Simulation summary

DFT (r2SCAN) predicts that CrB-type CuZr has a ΔHf of -0.14 eV atom⁻¹.
DFT (r2SCAN) gives CuH2NaS2 [Pccm] a calculated bandgap of 2.07 eV.
DFT (PBE) predicts that GeSi3C [R3m] (+3.6% biaxial strain in the (0001) plane, other dimensions held) has an average nearest-neighbor distance ⟨dNN⟩ of 2.172 Å, a shortest Si nearest-neighbour distance of 1.920 Å and a longest center-to-vertex distance in the Si coordination polyhedron of 2.461 Å.
rev-vdW-DF2 predicts that AgBiFN [P3m1] has an electron effective mass of 0.71 m_e.
PBE+D3(BJ) predicts that MoReS4 [P-3m1] (at 4 gigapascals) (remark: doubtful) has a density of states within about 0.4 eV of the Fermi energy of 0.431 states/eV per atom.
DFT (PBEsol) predicts that CoGe2IrMn2 [P-6m2] ((0001) biaxial strain, ε∥ = +2%, ε⊥ = 0) has a net magnetic moment μ of 1.07 μB per atom.
DFT (PBEsol) predicts that AsKOSi [R3m] has a ΔHf of -0.53 eV atom⁻¹.
HSE06@PBE gives Cd2MgS3 [P63mc] ((10-10) biaxial strain, ε∥ = +2%, ε⊥ = 0) a calculated bandgap of 2.39 eV.
r2SCAN+D3(BJ) predicts that YSc2AlN4 [I4/mmm] has a directionally averaged hole effective mass (harmonic mean) of 0.394 m_e, an isotropic shear modulus μ (Hill approximation) of 148.2 GPa, a polycrystalline Young's modulus (Hill) of 359.2 GPa, a c11 of 363.0 GPa and a c12 of 95.67 GPa.
PET-OMAD-S (machine-learned potential) predicts that AuNiSn8 [C222] (+4.5% strain along [001], no Poisson relaxation) has an elastic strain energy of 13.37 meV atom⁻¹ and a uniaxial stress (tension positive) of 3.839 GPa.
DFT (PBEsol) gives Al2NiRh [P4/mmm] (biaxially strained by -3.6% in the (001) plane) an ε⊥ (normal to the (001) plane) of 5.719 %.
DFT (PBE) gives MgPb4SnTe6 [P-3m1] (at the lattice parameters of Pb4CdSnTe6) an average nearest-neighbor distance ⟨dNN⟩ of 3.207 Å and an average Mg-site bond length (6 nearest neighbors) of 3.077 Å.